Simulation summary

Within r2SCAN on HSE06 geometries, a complex of a Ba atom occupying a Hf lattice site and a F interstitial defect (Ba_{Hf}–F_{i}) in monoclinic hafnium oxide (space group #14) (charge 0, spin 1/2, about C1 symmetry, nucleus: Hf with 7 O at 2.05 to 2.19 Å, 2.08 Å from the atom with the most spin) (remark: a lower, rearranged state exists) is found to have a Voronoi spin population of the atom of -0.018 electrons. Within r2SCAN on HSE06 geometries, a complex of a vanadium atom occupying a Si lattice site and a vacant C site in 4H-silicon carbide (4H polytype, charge -2, spin 1/2, on the hexagonal site of C and the quasi-cubic site of Si, about Cs symmetry, nucleus: Si with 4 C at 1.84 to 1.92 Å, 3.26 Å from the atom with the most spin, mean of 2 alike) is found to have a Voronoi spin population of the atom of 0.009 electrons.